(0 1 0) Zr2SiGe surface (P2_1/m, monoclinic), film thickness 3.9 Å | PW91 | N(E) within ~0.2 eV of EF: 0.698 states/eV per atom
(1 1 0) CsCl-type PdMg surface, film thickness 4.5 Å | DFT-PBEsol | N(E) within ~0.2 eV of EF: 0.330 states/eV per atom
(0 0 1) orthorhombic PtGe surface, film thickness 6.1 Å | DFT-r2SCAN | N(E) within ~0.2 eV of EF: 0.462 states/eV per atom
(11-20) Pt2SSeTe2 surface (P3m1, trigonal), film thickness 3.9 Å | DFT-PBEsol | N(E) within ~0.2 eV of EF: 0.472 states/eV per atom